Compound & Space group & Method & Remark & top zone-centre optical mode [cm^-1] \\
\hline
Mg2AgAlS4 & I-42m & MACE-MPA-0 (machine-learned potential) & without LO-TO splitting & 407 \\